Crystal  Space group  System  Method  Average volume per atom [A^3/atom]
Ga2 N7 Sc3 Y2  I4mm  -  MACE-MPA-0 (machine-learned potential)  12.2
ordered Mg0.6Zn0.3Hg0.1S0.2Te0.8  Cm  +1% equibiaxial strain in (100)  PBEsol  30.0